CaCo2As2 (space group P-3m1, no. 164) was studied in r2SCAN meta-GGA (remark: without LO-TO splitting), where its highest zone-center phonon frequency equals 285 cm⁻¹.

Within r2SCAN meta-GGA, LaAu4Sb (space group F-43m) (remark: without LO-TO splitting) is found to have a highest zone-center phonon frequency of 176 cm⁻¹.

Within MACE-MPA-0+D3(BJ) (machine-learned potential), InGa5As6 (space group P3m1) (on the lattice of InGa5P6) (remark: without LO-TO splitting) is found to have a highest zone-center phonon frequency of 297 cm⁻¹.

GaAlB2Sb4 (space group Cm) was studied in r2SCAN meta-GGA (remark: without LO-TO splitting), where its highest zone-center phonon frequency equals 552 cm⁻¹.

Within HSE06+D3, AgNCO (space group Cmcm, no. 63) (remark: doubtful: it relaxed to a cell whose proportions differ from the given one's by over 8%; without LO-TO splitting) is found to have a highest zone-center phonon frequency of 2290 cm⁻¹.

Within r2SCAN meta-GGA, Ti2NiAu (space group P4mm) (+2.4% biaxial strain in the (100) plane, other dimensions held) (remark: without LO-TO splitting) is found to have a highest zone-center phonon frequency of 278 cm⁻¹.

La2Ga2O2Se3S (space group Pmc21, no. 26) was studied in r2SCAN meta-GGA (remark: without LO-TO splitting), where its highest zone-center phonon frequency equals 676 cm⁻¹.

Within DFT (PBEsol), BeZn2S3 (space group Imm2, no. 44) (pressurized to 3 GPa) (remark: without LO-TO splitting) is found to have a highest zone-center phonon frequency of 572 cm⁻¹.